| compound | system | method | Br–H distance inside the group before the recoil kick [Å] | H-Br distance at its nearest contact with the surface (before the kick) [Å] | Σq_Bader of the group before the kick [e] | Bader partial charge on the recoil bromine atom before it is kicked [e] |
|---|---|---|---|---|---|---|
| initially clean m-HfO2(-111) carrying 6.9 added HBr per nm² | recoil ejection of HBr from the surface, kick along the outward normal to the group HBr as a whole, which has no covalent bonds to the surface and whose Br is outermost, 1.31 nm² cell at 0 K | r2SCAN | 1.46 | 2.22 | -0.04 | -0.26 |